DFT results

2H-WSe2, W-site Mg (Mg_W) by r2SCAN+rVV10 with HSE06 band edges (remark: such peaks were too low in GaN) => emission maximum assuming radiative hole capture by a center of charge -2 1.03 eV
alpha-Ga2O3 (R-3c), La on Ga's site by r2SCAN with HSE06 band edges + a polaron self-interaction correction (remark: such peaks were too low in GaN) => luminescence band maximum for radiative capture of an electron by the defect with charge +1 2.31 eV
ferroelectric LiTaO3, O-site As (As_O) by r2SCAN with HSE06 band edges (remark: such peaks were too low in GaN; this method missed its lab check on levels) => emission maximum assuming radiative hole capture by a center of charge -1 2.81 eV
alpha-Si3N4 (P31c), vanadium (V, which isn't a vacancy) on Si's site, on the 6c site with 4 N neighbours at a mean 1.74 Å by r2SCAN with HSE06 band edges (remark: such peaks were too low in GaN; this method missed its lab check on levels) => emission maximum assuming radiative hole capture by a center of charge -1 2.35 eV
zinc-blende CdS, Cd-site Sb (Sb_Cd) by r2SCAN with HSE06 band edges (remark: such peaks were too low in GaN) => luminescence band maximum for radiative capture of an electron by the defect with charge +2 1.11 eV
α-AlF3 (R-3c), interstitial O by r2SCAN with HSE06 band edges (remark: a lower state may be missing; such peaks were too low in GaN) => emission maximum assuming radiative hole capture by a center of charge -1 2.98 eV
polar orthorhombic ZrO2, Zr-site Ce (Ce_Zr) by r2SCAN with HSE06 band edges (remark: such peaks were too low in GaN; not checked against measurements) => emission maximum assuming radiative hole capture by a center of charge -1 2.93 eV
ordered In0.125Al0.875N (Cm), Al-site C (C_Al), chemically ordered alloy, 4b site, 4 N neighbors, mean bond length 1.89 Å by r2SCAN with HSE06 band edges (remark: such peaks were too low in GaN; this method missed its lab check on levels) => emission maximum assuming radiative hole capture by a center of charge 0 2.61 eV
ordered Hf0.5Zr0.5O2 (P-1), Hf-site In (In_Hf), alloy with ordered site occupancies by r2SCAN with HSE06 band edges + a polaron self-interaction correction (remark: a charge may not be stable; such peaks were too low in GaN; this method missed its lab check on levels) => luminescence band maximum for radiative capture of an electron by the defect with charge 0 3.54 eV
HfO2 (Pca21), interstitial Ti by r2SCAN with HSE06 band edges (remark: a lower state may be missing; such peaks were too low in GaN) => emission maximum assuming radiative hole capture by a center of charge +2 2.00 eV
ferroelectric LiNbO3 (R3c), Ta interstitial (Ta_i) by r2SCAN with HSE06 band edges (remark: a lower state may be missing; an unsure finite-size correction; a charge may not be stable; the guest may have taken a host atom's site; such peaks were too low in GaN) => emission maximum assuming radiative hole capture by a center of charge +4 3.29 eV
B-Ta2O5 (C2/c), Ca on Ta's site by r2SCAN with HSE06 band edges + a polaron self-interaction correction (remark: a charge may not be stable; such peaks were too low in GaN) => luminescence band maximum for radiative capture of an electron by the defect with charge -2 1.77 eV
rock-salt MgO, Mg-site Sn (Sn_Mg) by r2SCAN with HSE06 band edges (remark: such peaks were too low in GaN) => emission maximum assuming radiative hole capture by a center of charge 0 3.15 eV
normal spinel MgAl2O4, Mg-site Cr (Cr_Mg) by r2SCAN with HSE06 band edges (remark: such peaks were too low in GaN; this method missed its lab check on levels) => emission maximum assuming radiative hole capture by a center of charge 0 2.86 eV
c-Si, I at a substitutional site (I_Si) by r2SCAN with HSE06 band edges (remark: such peaks were too low in GaN) => luminescence band maximum for radiative capture of an electron by the defect with charge +2 0.71 eV
zeta-Nb2O5, Nb-site Si (Si_Nb) by r2SCAN with HSE06 band edges (remark: such peaks were too low in GaN; this method missed its lab check on levels) => luminescence band maximum for radiative capture of an electron by the defect with charge 0 1.96 eV
B3 AlP, Al-site Sb (Sb_Al) by r2SCAN with HSE06 band edges (remark: such peaks were too low in GaN) => emission maximum assuming radiative hole capture by a center of charge +1 0.90 eV
2H-WS2 (P63/mmc), W-site Ni (Ni_W) by r2SCAN+rVV10 with HSE06 band edges (remark: a lower state may be missing; such peaks were too low in GaN; this method missed its lab check on levels) => luminescence band maximum for radiative capture of an electron by the defect with charge 0 0.82 eV
quartz (SiO2) (P3221), Si-site As (As_Si) by r2SCAN with HSE06 band edges (remark: a charge may not be stable; such peaks were too low in GaN; this method missed its lab check on levels) => emission maximum assuming radiative hole capture by a center of charge 0 1.75 eV
CuAu-ordered Ga0.5Al0.5As (P-4m2), Ga-site C (C_Ga), alloy with ordered site occupancies by r2SCAN with HSE06 band edges (remark: such peaks were too low in GaN; this method missed its lab check on levels) => emission maximum assuming radiative hole capture by a center of charge 0 1.00 eV
rhombohedral MoS2, S-site Sn (Sn_S), at the 3a Wyckoff position with 3 Mo nearest neighbours, average distance 2.40 Å by r2SCAN+rVV10 with HSE06 band edges (remark: such peaks were too low in GaN) => luminescence band maximum for radiative capture of an electron by the defect with charge 0 0.71 eV
monoclinic As2Se3 (P21/c), O interstitial (O_i) by r2SCAN+rVV10 with HSE06 band edges (remark: a lower state may be missing; such peaks were too low in GaN) => emission maximum assuming radiative hole capture by a center of charge -2 0.68 eV
zinc-blende ZnSe, Zn-site W (W_Zn) by r2SCAN with HSE06 band edges (remark: such peaks were too low in GaN) => emission maximum assuming radiative hole capture by a center of charge +1 0.83 eV
HfSiO4 (I41/amd), O-site C (C_O) by r2SCAN with HSE06 band edges (remark: such peaks were too low in GaN) => luminescence band maximum for radiative capture of an electron by the defect with charge 0 2.58 eV